HfZr2TiO8 (Cmmm), -2% biaxial strain in the (001) plane; DFT (PBE); longest distance from Zr to its first shell of neighbours: 2.097 Å; strain normal to the (001) plane: 1.362 %